Calculations on Co₃Ni₄ (space group I4/mmm, no. 139) (at 2 GPa) with PET-OMat-S (machine-learned potential) yield a volume of 10.7 Å³ per atom. Calculations on VAu₆Ni (space group P4/mmm, no. 123) with MACE-MPA-0 (machine-learned potential) yield a volume of 16.9 Å³ per atom.